Calculated properties

formula & system & theory & remark & nuclear quadrupole coupling constant C_Q of ⁷¹Ga [MHz] & electric-field-gradient (EFG) asymmetry η \\
\hline
amorphous InGaZnO$_4$ with a low mass density of 5.24 g cm⁻³ & Ga atom (with a share of the trapped electrons; neighbours O at 1.88, 1.91 and 1.93 Å; nearest metal Ga at 2.67 Å; 1.6 Å from the defect) at an O vacancy (charge 0; the missing O was bonded to 2 Ga and 1 Zn; nearest metals Ga at 1.6 Å, Ga at 1.7 Å, Zn at 2.6 Å, Ga at 3.3 Å and Zn at 3.5 Å) & HSE06 on r2SCAN geometries & such values missed their lab check; a learned potential made the glass & -12.8 & 0.03 \\